Computed values

We ran SevenNet-0 (machine-learned potential) on BiO₄Rb₂Sb [C2, No. 5] and found that its Voigt–Reuss–Hill shear modulus is 12.34 GPa, its VRH Young's modulus is 30.86 GPa, its maximum phonon frequency at Γ (simulation cell) is 570.9 cm^-1, its energy relative to the composition-weighted average of RbSbO₂ and RbBiO₂ in their C2/c forms is 2.472 meV per atom, its ν (Hill average) is 0.250 and its longitudinal sound velocity v_l (polycrystalline) is 2.671 km/s. We ran PET-MAD-S 1.6 (machine-learned potential) on BrCl₂Cs [R3̄m, No. 166] and found that its Voigt–Reuss–Hill shear modulus is 6.57 GPa, its VRH Young's modulus is 16.70 GPa, its c11 is 23.66 GPa, its c12 is 9.19 GPa, its c13 is 2.40 GPa and its c33 is 33.93 GPa. When At₂Br₃Cl₃IRb₃ [Cm, No. 8] is calculated with PBEsol, the Voigt–Reuss–Hill shear modulus is 3.65 GPa, the VRH Young's modulus is 9.80 GPa, the ν (Hill average) is 0.342, the longitudinal sound velocity v_l (polycrystalline) is 1.844 km/s and the transverse acoustic velocity v_T in polycrystalline form is 0.904 km/s. When cubic CsO₃Ta is calculated with PBEsol, the Voigt–Reuss–Hill shear modulus is 128.1 GPa, the VRH Young's modulus is 315.1 GPa, the c11 is 389.5 GPa, the c12 is 97.32 GPa and the c44 is 117.3 GPa. We ran PET-OMAD-S (machine-learned potential) on YPt2Ag [I4/mmm] and found that its Voigt–Reuss–Hill shear modulus is 56.31 GPa, its VRH Young's modulus is 149.6 GPa, its c11 is 191.3 GPa, its c12 is 106.8 GPa, its c13 is 126.5 GPa and its c33 is 215.4 GPa. We ran PET-OMat-S (machine-learned potential) on IrOsSe₆Sr [P312, No. 149] (remark: doubtful: it relaxed to a cell whose proportions differ from the given one's by over 8%) and found that its Voigt–Reuss–Hill shear modulus is 8.55 GPa, its VRH Young's modulus is 23.43 GPa, its c11 is 104.5 GPa, its c12 is 70.96 GPa, its c13 is 38.40 GPa and its c33 is 17.56 GPa. When AuIn₃P₂Te₂ [P4̄m2, No. 115] is calculated with PBEsol, the Voigt–Reuss–Hill shear modulus is 20.35 GPa, the VRH Young's modulus is 54.59 GPa, the c11 is 85.84 GPa, the c12 is 36.91 GPa, the c13 is 48.67 GPa and the c33 is 76.46 GPa. We ran PBEsol on Ga₂MnO₃S [P1, No. 1] (remark: not the ground state) and found that its Voigt–Reuss–Hill shear modulus is 28.73 GPa, its VRH Young's modulus is 76.54 GPa, its maximum phonon frequency at Γ (simulation cell) is 657.8 cm^-1, its energy relative to the composition-weighted average of MnGa₂S₄ and MnGa₂O₄ in their I4̄ forms is 6.548 meV per atom, its ν (Hill average) is 0.332 and its longitudinal sound velocity v_l (polycrystalline) is 5.116 km/s. We ran PET-MAD-S 1.6 (machine-learned potential) on PdRh₂Sn [I4/mmm, No. 139] and found that its Voigt–Reuss–Hill shear modulus is 56.54 GPa, its VRH Young's modulus is 153.0 GPa, its c11 is 230.8 GPa, its c12 is 122.3 GPa, its c13 is 163.6 GPa and its c33 is 208.1 GPa. When ordered Sr₀.₇₅Ca₀.₂₅Se [Pm3̄m, No. 221] is calculated with PET-OMAD-S (machine-learned potential), the Voigt–Reuss–Hill shear modulus is 28.58 GPa, the VRH Young's modulus is 71.79 GPa, the maximum phonon frequency at Γ (simulation cell) is 159.2 cm^-1, the energy relative to the composition-weighted average of SrSe and CaSe in their Fm3̄m forms is 16.80 meV per atom, the ν (Hill average) is 0.256 and the longitudinal sound velocity v_l (polycrystalline) is 4.414 km/s. We ran PET-OMat-S (machine-learned potential) on Os₂P₂Y [I4/mmm, No. 139] and found that its Voigt–Reuss–Hill shear modulus is 101.2 GPa, its VRH Young's modulus is 253.1 GPa, its c11 is 339.8 GPa, its c12 is 132.2 GPa, its c13 is 83.75 GPa and its c33 is 265.0 GPa. We ran SevenNet-l3i5 (machine-learned potential) on ordered Zr₃In₀.₅Ga₀.₅ [Pm3̄, No. 200] and found that its Voigt–Reuss–Hill shear modulus is 23.72 GPa, its VRH Young's modulus is 65.22 GPa, its c11 is 135.2 GPa, its c12 is 62.46 GPa, its c44 is 17.71 GPa and its ν (Hill average) is 0.375.